First-principles data

1. AgAl2LiSe3Te (Cm): HSE06 hybrid DFT formation energy -0.89 eV/atom
2. Cu2GaRh (P4/mmm): SevenNet-0 (machine-learned potential) shear modulus (Hill average) 31.43 GPa, Young's modulus (Hill average) 88.49 GPa, elastic constant C11 180.9 GPa, elastic constant C12 164.4 GPa, elastic constant C13 128.1 GPa, elastic constant C33 232.5 GPa
3. GaPTe2Se2 (P1): DFT (PBEsol) (remark: doubtful) mean electronic relative permittivity 12.25, long-wavelength refractive index (mean over directions) 3.500
4. W2STeSe2 (Cm): optB88-vdW mean electron effective mass 0.66 m_e
5. As3In8PSb4 (R3m): DFT (PBEsol) volume 31.0 Å³/atom
6. Cs2Ge2S4SeTe (P1): WC (remark: doubtful) hole mass (harmonic mean over directions) 3.160 m_e
7. CaScZn4 (Pmmm), +2% biaxial strain in the (001) plane, other dimensions held: r2SCAN meta-GGA lowest optical phonon at the zone centre (negative if imaginary) 85.96 cm⁻¹
8. HfO4Pt (I4_1md): SevenNet-l3i5+D3(BJ) (machine-learned potential) lowest optical phonon at the zone centre (negative if imaginary) 75.18 cm⁻¹